Computed values

| Crystal | Case | Functional | Remark | Distance from O to its nearest bonded La neighbour [Å] | Longest O–La bond [Å] | O–C bond length to the adsorbate [Å] |
|---|---|---|---|---|---|---|
| clean hexagonal La₂O₃(0001) | surface O atom (bonded to 2 La, and to C of the adsorbate; 0.9 Å above the adsorbate-free surface's top heavy atom) beside intact adsorbed HCOOH, coverage = 0.83/nm2 | r2SCAN+rVV10 | at best metastable, as a reacted form is lower; a bond of the surface opens | 2.47 | 2.52 | 1.34 |